DFT results

Compound  Case  Theory  Result
the transition state of the gas-phase protolysis Si(CH3)4 + CH3SH → Si(CH3)3(SCH3) + CH4  singlet path  ωB97X-D3(BJ)  interatomic distance R(H-C) of the incipient bond 1.28 Å; Mayer bond index for the forming H-C bond 0.48
transition state of the gas-phase protolysis MoHCp(CO)3 + HCOOH → MoH(HCOO)(CO)3 + CpH  S = 0 pathway  ωB97X-D3(BJ)  interatomic distance R(H-C) of the incipient bond 1.39 Å; Mayer bond index for the forming H-C bond 0.46
TaH(CH$_{3}$)$_{2}$Cl$_{2}$ + H$_{2}$ → TaH$_{2}$(CH$_{3}$)Cl$_{2}$ + CH$_{4}$ protolysis transition state in the gas phase  S = 0 pathway  ωB97X-D3(BJ)  interatomic distance R(H-C) of the incipient bond 1.49 Å; Mayer bond index for the forming H-C bond 0.28
Al(C$_{2}$H$_{5}$)(OH)$_{2}$ + H$_{2}$O → Al(OH)$_{3}$ + C$_{2}$H$_{6}$ protolysis transition state in the gas phase  S = 0 pathway  ωB97X-D3(BJ)  interatomic distance R(H-C) of the incipient bond 1.51 Å; Mayer bond index for the forming H-C bond 0.32
transition state of the gas-phase protolysis Ni(CH2CHCH2)Cp + CH3SH → Ni(CH2CHCH2)(CH3S) + CpH  S = 0 pathway  ωB97X-D3(BJ)  interatomic distance R(H-C) of the incipient bond 1.32 Å; Mayer bond index for the forming H-C bond 0.50
the transition state of the gas-phase protolysis ScCp3 + N2H4 → Sc(NH2NH)Cp2 + CpH  singlet path, step 2 of 2  ωB97X-D3(BJ)  separation of the hydrogen and carbon atoms between which the reaction forms a bond 1.39 Å; Mayer bond order for the hydrogen–carbon bond established in the course of the reaction 0.58